crystal	functional	closest atomic contact across the interface [angstrom]	interfacial dipole [eV]
tetragonal SnO2(100) covered by cubic TmAu(100), lattice match 3	r2SCAN+rVV10	2.10	-1.73
hexagonal BN(0001) covered by tetragonal Ti5Te4(110), lattice match 2	r2SCAN+rVV10	3.46	0.292